Compound	Symmetry	Case	Method	Remark	Result
single adsorbed W atom on W(110) surface-alloyed with Ag to 25% of the top layer	-	-	transition-state theory on RPBE	not checked against measurements; the added element's arrangement is assumed; the prefactor is assumed, and may be tenfold off	rate per path of the adatom exchange mechanism with a surface-layer atom at 25 °C 4.8e-15 s⁻¹; rate per path of the adatom exchange mechanism with a surface-layer atom at 100 °C 1.7e-09 s⁻¹; rate per path of the adatom exchange mechanism with a surface-layer atom at 250 °C 0.0038 s⁻¹; rate per path of the adatom exchange mechanism with a surface-layer atom at 400 °C 14 s⁻¹
Sc in place of one Nb atom 4.6 Å below the Nb(110) surface	-	-	BEEF-vdW on rescaled rev-vdW-DF2 geometries	the same calculation in rev-vdW-DF2 missed its lab check on pure metals	reaction energy ΔE for host + Sc(s) → Sc-substituted host + Nb(s) 0.60 eV
Si-doped layered hexagonal AlN with charge-compensating cation vacancies (Si on 6.25%, vacancies on 2.08% of cation sites), layers held flat	-	epitaxially strained to the (0001) plane of the wurtzite phase at +2% biaxial strain, single Al44Si3N48 SQS	r2SCAN	not checked against measurements	lattice constant a 3.160 Å; unit-cell edge c 4.316 Å
Si-N bond-breaking reaction in wet etching of silicon nitride by aqueous H3PO4 plus H3O⁺ (cluster model SiF3-N(SiH3)2)	-	associative route in 1 M pre-associated etchant with 3 extra explicit solvent waters	LC-ωPBE-D3(BJ)/SMD//B3LYP-D4	this method missed its lab check	free energy of the product complex with respect to the isolated reactants at 25 °C -2.3 kJ/mol
amorphous InGaZnO4 with 6.9 OH per nm²	-	reaction O-H* + W(NtBu)2(NMe2)2 → O-W(NtBu)2(NMe2)* + HNMe2 (first ligand exchange), 1.16 nm² cell	r2SCAN+rVV10	this method missed its lab check on barriers; one patch of a glass that a learned potential made	overall activation energy (maximum energy increase from any state to any later state, including desorption) 0.54 eV
atomic boron adsorbed as a layer on Rh(100)	-	surface cell area 1.16 nm²	rev-vdW-DF2	the surface itself rearranges; may be far too high, as forms that rebuild the surface were set aside; the thin slab's top layer has slid	work function for an areal density of 16.3 adsorbates per nm² 5.68 eV; q_Bader per adsorbate (average, 16.3 nm⁻²) 0.18 e; work function for an areal density of 19.8 adsorbates per nm² 5.62 eV; q_Bader per adsorbate (average, 19.8 nm⁻²) 0.16 e; work function for an areal density of 20.7 adsorbates per nm² 5.61 eV; q_Bader per adsorbate (average, 20.7 nm⁻²) 0.15 e
a Si vacancy near the interface of HfO2/SiO2 on Si0.75Ge0.25(001) strained to Si	-	1.6 Å into the Si0.75Ge0.25 from interface 4, the lower (001) face of Si0.75Ge0.25 against SiO2, at a site bonded to 4 Si, Fermi level at the VBM of Si0.75Ge0.25, against Si	r2SCAN	one site in one model; includes a wider rearrangement of the stack; not converged with the cell's size; not checked against measurements	E^f (q = 0) 2.41 eV
monoclinic ZrO2	P2_1/c, #14	vanadium dopant on a Zr site, charge -2, spin 3/2, about C1 symmetry, nucleus: O with 3 Zr at 2.08 to 2.15 Å, 2.71 Å from the atom with the most spin	PBEsol on HSE06 geometries	-	¹⁷O isotropic hyperfine coupling constant -7.09 MHz; anisotropic ¹⁷O hyperfine coupling constant b (A∥ = a + 2b) -0.91 MHz; ¹⁷O NQCC 1.44 MHz; net spin within the atom's Voronoi cell 0.031 electrons
amorphous Al2O3 with 7.2 F per nm²	-	N atom (bonded to 2 C and Si, and to Al of the surface; N-C 1.50 Å, N-Si 1.82 Å, N-surface Al 2.10 Å) of intact adsorbed SiMe2(NMe2)2, coverage 0.90 per nm²	PBEsol ΔSCF on r2SCAN+rVV10 geometries	its lab check passed, but had no case like this; one small patch, and a learned potential made the glass; the surface is metastable, as it has a lower form	binding energy Eb of the nitrogen 1s level with respect to the vacuum level of the surface without adsorbates (calibrated to one measured line) 406.66 eV
cyclo[C(CH3)(SiCl)CHCHCHCH]* → (MeCp)* + SiCl* on the Si-terminated HfSi(210) surface (axes b < c < a)	-	-	optB88-vdW//rev-vdW-DF2	not checked against measurements	reaction energy with each species adsorbed separately -0.42 eV
wet-etch step in which aqueous OH⁻ breaks the Si-O bond of the SiO2 cluster model Si(OSiH3)F2-OSiH3	-	with 2 extra explicit water molecules and 1 M etchant, via an associative route	B3LYP-D4/C-PCM	this method missed its lab check	ΔG(lower → upper point) at T = 25 °C using the barrier-determining pair from ωB97M-V 57.6 kJ/mol
SiO2/4H-SiC(1-100) stack	-	Si atom (bonded to 4 O at 1.58 to 1.81 Å; 3.9 Å from the defect's centre; 3.0 Å into the amorphous SiO2 from the interface) at an O vacancy (charge +1; spin moment 1 μB; 4.6 Å into the amorphous SiO2 from the interface) in a stack	PBEsol ΔSCF on HSE06 geometries	atoms' shifts narrowly missed their lab check; one small model of the interface; atoms move off their sites; the frozen core made Si's shifts 12% too large in test molecules; includes this model's interface dipole; not converged with the cell's size	initial-state part of ΔEB(Si 2p) w.r.t. the mean EB of interior sites in 4H-SiC with the defect absent 2.06 eV